{"formula": "unsupported (110) slab of rutile TiO2 (space group P42/mnm) containing 6 cation layers", "case": "unpassivated slab, 2×1 in-plane supercell, 2 Sc in place of Ti and 1 missing O per 38 Å², dopants in the second cation plane", "xc": "one-shot HSE06 on r²SCAN+rVV10 orbitals and geometries", "remark": "not checked against measurements", "solution energy (taking up bixbyite Sc2O3 and giving off rutile TiO2) [eV per Sc]": 0.795}
{"formula": "wurtzite ZnO", "sg": "P63mc, #186", "case": "N_O–Na_Zn pair, charge +2, spin 1, about C1 symmetry, nucleus: O with 4 Zn at 1.93 to 1.98 Å, 2.99 Å from the atom with the most spin", "xc": "PBEsol on HSE06 geometries", "isotropic ¹⁷O hyperfine coupling a [MHz]": -3.83, "axial ¹⁷O hyperfine coupling b (A∥ = a + 2b) [MHz]": -1.74, "quadrupole coupling eQVzz/h of ¹⁷O [MHz]": -0.58, "net spin on the atom (in its Voronoi cell) [electrons]": 0.020}
{"formula": "Sc(CH3O)Cl2 + CH3OH → Sc(CH3O)2Cl + HCl (gas-phase protonolysis)", "xc": "collision-limit rate theory on PW6B95-D3(BJ)//ωB97X-D3(BJ)", "remark": "the same calculation in ωB97M-V missed its lab check on rates; no saddle was found, and the real rate may be far lower; the pair may be trapped as a complex", "log10 of an upper bound on the rate constant in cm³ molecule⁻¹ s⁻¹ (100 °C, high-pressure limit)": -14.1, "log10 of an upper bound on the rate constant in cm³ molecule⁻¹ s⁻¹ (200 °C, high-pressure limit)": -13.2, "log10 of an upper bound on the rate constant in cm³ molecule⁻¹ s⁻¹ (300 °C, high-pressure limit)": -12.6, "log10 of an upper bound on the rate constant in cm³ molecule⁻¹ s⁻¹ (400 °C, high-pressure limit)": -12.2}
{"formula": "β-Si3N4(0001) with surface densities of 6.0 nm⁻² for NH2 and 6.0 nm⁻² for NH", "case": "band of the symmetric N-H stretch of weakly hydrogen-bonded NH2 bonded to Hf and Si (one mode per cell) at the reacting site before the step N-Hf(NH2)(NEtMe)2* + NH3 → N-Hf(NH2)2(NEtMe)* + HNEtMe (earlier: Hf(NEtMe)4 binds at N-H and loses NEtMe as HNEtMe, then NH3 replaces the grafted group's NEtMe with NH2, releasing HNEtMe), lateral cell size 1.5 nm²", "xc": "r²SCAN+rVV10", "remark": "such values missed their lab check in r2SCAN+rVV10", "harmonic wavenumber [cm-1]": 3453, "harmonic wavenumber with D in place of H [cm-1]": 2498}
{"formula": "amorphous In-Ga-Zn oxide (In:Ga:Zn = 1:3:2)", "case": "Ga atom (neighbours O at 1.86, 1.88 and 2.01 Å; nearest metal Zn at 2.61 Å; 2.84 Å from the defect) with the most spin in its sphere at an O vacancy holding one H (charge 0; as H on metal; the missing O was bonded to 1 In and 2 Ga; nearest metals Ga at 1.7 Å, In at 2.2 Å, Ga at 2.8 Å, Ga at 2.8 Å and Ga at 3.3 Å)", "xc": "r2SCAN", "remark": "not checked against measurements; a learned potential made the glass; this method's Ga and In couplings were 30 to 70% too small in two measured radicals; the isotropic part lacks core polarization; this form is never the stable one in HSE06", "isotropic ⁶⁹Ga hyperfine coupling [MHz]": 3483, "principal ⁶⁹Ga hyperfine value (smallest in size) [MHz]": 3408, "principal ⁶⁹Ga hyperfine value (middle in size) [MHz]": 3408, "principal ⁶⁹Ga hyperfine value (largest in size) [MHz]": 3632}
{"formula": "Al(Me-AMD)(CH3)2 adsorbed on Al/Co-terminated CoAl(110)", "case": "Me-amd: N,N'-dimethylacetamidinate", "xc": "optB88-vdW//rev-vdW-DF2", "remark": "the same calculation in rev-vdW-DF2 missed its lab check on binding energies; a bond is so stretched that an adsorbate may be little more than its pieces", "harmonic free energy of adsorption at 10 Pa (300 °C) [eV]": 0.02, "harmonic free energy of adsorption at 10 Pa (400 °C) [eV]": 0.34}
{"formula": "Ru1 Si1", "sg": "Pm-3m, #221", "case": "Ga diffusion via vacancies, Ru-substitutional, in a pair with V_Ru, rich limits at Δμ_i = 0 or zero vacancy formation energy, whichever is reached first, without other compounds", "xc": "optB86b-vdW on r²SCAN geometries", "remark": "the same calculation in r2SCAN missed its lab check; may not be converged with the cell's size; diffusion in real samples may be far faster", "activation energy of diffusion with equilibrium vacancies (Ru-rich) [eV]": 4.41, "activation energy of diffusion with equilibrium vacancies (Si-rich) [eV]": 3.81}
{"formula": "Mo atom inserted into amorphous MgSiO3", "case": "q = 0, average of the lowest-energy sites of the cells", "xc": "r2SCAN", "remark": "not checked against measurements; a learned potential made the glass", "solution energy (against bulk Mo) [eV]": 4.04, "solution energy (against a free Mo atom) [eV]": -1.57}
{"formula": "α-cristobalite SiO2(101) with 4.9 single silanols per nm²", "case": "band of the O-H stretch of OH bonded to Mg and Si (one mode per cell) at the reacting site after the step O-SiMe3* + MgCp2 → O-Mg(C5H5)* + Si(C5H5)Me3 (earlier: SiMe3(NMe2) binds at O-H and loses NMe2 as HNMe2), 1.6 nm² cell", "xc": "rev-vdW-DF2", "remark": "not checked against measurements; the product may have lower forms", "infrared intensity (per cell, field normal to the surface) [km/mol]": 31}
{"formula": "Hf0.75Zr0.25O2:Ga (12.5 cat%) in the monoclinic P21/c phase with compensating V_O on 3.12% of sites", "case": "fully relaxed, single Hf21Zr7Ga4O62 SQS", "xc": "PBEsol", "mean static permittivity (at fixed strain)": 18.6, "lowest principal static permittivity (at fixed strain)": 15.8, "middle principal static permittivity (at fixed strain)": 19.1, "highest principal static permittivity (at fixed strain)": 20.9}
{"formula": "Co1 Si1", "sg": "P213, #198", "case": "iodine trapped by the cobalt vacancy, 6 Co and 7 Si neighbouring I, after migration of one Si from its own sublattice to that of Co", "xc": "r2SCAN", "remark": "rough, from a coarse k-mesh", "relaxation volume [Å³]": 19.7}
{"formula": "the aqueous cleavage of the Ge-O bond of Ge(OH)3-OGe(OH)3 (a cluster model of GeO2) by water", "case": "1 further explicit water, in pure water, associative path", "xc": "ωB97M-V/C-PCM//B3LYP-D4", "remark": "this method missed its lab check", "Gibbs energy of the reactant complex relative to the separated reactants (25 °C) [kJ/mol]": 12.9, "Gibbs energy of the intermediate relative to the separated reactants (adduct, 25 °C) [kJ/mol]": 25.7, "Gibbs energy of the second transition state relative to the separated reactants (Ge-O breaks and 2 H transfers, 25 °C) [kJ/mol]": 69.8, "Gibbs energy of the product complex relative to the separated reactants (25 °C) [kJ/mol]": 20.1}